{"compound": "hafnium zirconate", "space_group": "Pc, no. 7", "system": "W atom occupying a Hf lattice site complexed with the O self-interstitial, polar orthorhombic phase, alternating Hf and Zr (001) planes, 0 charge state, 3-fold coordinated O site, C1 symmetry", "method": "PBEsol at r²SCAN's lattice", "d(O–W) at the defect [Å]": 1.829}